1. (11-20)-oriented SnGe4S2Te3 surface (R3m), d_slab = 6.1 Å: PBEsol ionization energy 4.70 eV
2. WTe2 (P-6m2), two-dimensional structure, 3-layer: HSE06 ionization energy 4.95 eV
3. Pb5SnS4Se2 (P-3m1), (10-10) surface, 10.9 Å film: MS2 ionization energy 4.80 eV
4. CaF2 (Fm-3m), (311) surface, 6.5 Å film: r2SCAN ionization energy 8.37 eV [lab value: CaF2 (Fm-3m): ionisation energy 11.96 eV (printed as work function, counted from valence band top)]
5. BiSF, O atom occupying a S lattice site (OS) in a sheet, x_O = 8.33%: MS0 (remark: doubtful) ionization energy 7.20 eV
6. (010)-oriented LaO2 surface (C2/m), d_slab = 10.2 Å: MVS ionization energy 3.66 eV
7. (110)-oriented Ag2GeS2Se surface (Cmc21), d_slab = 12.0 Å: LDA ionization energy 5.72 eV
8. NiS2 (P21/c), two-dimensional structure, 4-layer: optB88-vdW ionization energy 5.03 eV
9. (010)-oriented Ta3O7F surface (Cmmm), d_slab = 5.3 Å: PBEsol ionization energy 5.90 eV
10. In3BiSe (P21/m), (010) surface, 8.9 Å film: PBEsol ionization energy 4.31 eV
11. (010)-oriented SrV2O6 surface (C2/m), d_slab = 3.6 Å: r²SCAN+D3(BJ) ionization energy 7.29 eV
12. (10-10)-oriented CsVI3 surface (P63/mmc), d_slab = 20.7 Å: r2SCAN (remark: not the ground state) ionization energy 3.91 eV